[HSE06 hybrid DFT] orthorhombic NbVW (Imma), neutral Va_V, 36-atom cell, from the pure elements (remark: doubtful: it includes the strain energy of another functional's geometry): formation energy E_f = 4.08 eV